Calculated properties

According to PBEsol on r²SCAN geometries, La on Al's site in AuAl2 (Fm-3m) (remark: not checked against measurements) has a La impurity formation energy, referenced to bulk La and bulk Al of 1.78 eV.